PBEsol on HSE06 geometries gives the vanadium interstitial in elemental silicon-I (charge +2, spin 3/2, about Td symmetry, nucleus: Si with 4 Si at 2.34 to 2.35 Å, 4.82 Å from the atom with the most spin, mean of 4 alike) a Voronoi spin population of the atom of 0.021 electrons. HSE06 hybrid DFT predicts that interstitial Fe in 4H-SiC (P63mc) (4H polytype, charge +1, spin 3/2, about C3v symmetry, nucleus: Si with 4 C at 1.86 to 1.94 Å and 1 Fe at 2.48 Å, 2.48 Å from the atom with the most spin, mean of 3 alike) has a Voronoi spin population of the atom of 0.003 electrons, a Ns↑ − Ns↓ in the atom's PAW sphere of 0.001 electrons, an atomic p spin population ρp (PAW sphere) of 0.004 electrons and a d-orbital spin population in the atom's PAW sphere of -0.001 electrons. r²SCAN on HSE06 geometries predicts that a pair made of F at the O position and the F interstitial in monoclinic hafnium(IV) oxide (charge -1, spin 1/2, on the O site with 3 Hf at a mean 2.08 Å, about C1 symmetry, nucleus: F with 3 Hf at 2.18 to 2.30 Å, 1 F at 2.23 Å and 1 O at 2.39 Å, part of the defect, 2.3 Å from the atom with the most spin) has a Voronoi spin population of the atom of 0.007 electrons.